gaseous diethyl ether (Et2O), O atom (bonded to 2 C), free molecule
functional: r²SCAN on r²SCAN+rVV10 geometries
atoms-in-molecules (AIM) charge on O in the ground state: -1.14 e
QTAIM charge of O in the presence of the core hole, including the hole's charge: -0.65 e

the CsCl-type IrAl(110) / 4 atomic planes of bcc Ta(110) / CsCl-type IrAl(110) junction, listed from the bottom up, matched at 4:6:4 surface cells, strained by up to 3.1%, each crystal's close-packed rows turned from the last one's by 16° then 16°
functional: DFT (PBEsol)
remark: the same calculation in r2SCAN missed its lab check; an idealized interface
adhesion energy W<sub>ad</sub> between the Ta film and the top IrAl: 4.34 J/m^2

bare Ru(0001), reaction [C2H3O2]* + Ti(NMe2)4 → NMe2* + [C2H3O2]Ti(NMe2)3* (Ti(NMe2)4 = tetrakis(dimethylamido)titanium) at a full inhibitor layer of acetic acid (bound by AcOH → C2H3O2* + ½ H2; 7.6 per nm²), less one molecule per cell,, 1.57 nm² cell
functional: r²SCAN+rVV10
atoms-in-molecules (AIM) charge of the reacting Ru atom at the transition state: 0.07 e
atoms-in-molecules (AIM) charge of the reacting O atom at the transition state: -1.27 e
atoms-in-molecules (AIM) charge of the reacting Ti atom at the transition state: 2.09 e
atoms-in-molecules (AIM) charge of the reacting N atom at the transition state: -1.11 e

acetylacetonate release MoO(acac)* → MoO* + acac* on molybdenum (110), acac: acetylacetonate
functional: harmonic transition-state theory on RPBE//rev-vdW-DF2
remark: the barrier may be far too high, as the path may not begin at the reactant's lowest pose
log10(k<sub>1</sub>/s⁻¹), forward step, T = 200 °C: 1.2
log10(k<sub>1</sub>/s⁻¹), forward step, T = 300 °C: 3.3
log10(k<sub>1</sub>/s⁻¹), forward step, T = 400 °C: 4.7
log10 of the reverse rate coefficient in s⁻¹ per surface site at 300 °C, for unit coverages of the reacting species: 8.3